Calculated properties

* Cu2Se3Si (#9), biaxial ε_∥ = +4.5%, (100) plane: PBEsol computed band-gap energy 0.16 eV
* Cr3GaMn2S8 (#166): HISS (remark: not the ground state; doubtful) computed band-gap energy 1.71 eV
* Cu6InPt (#187): TPSS computed band-gap energy 0.00 eV
* PbSbSe2I (C2/m), at 6 GPa: HSE06 computed band-gap energy 1.20 eV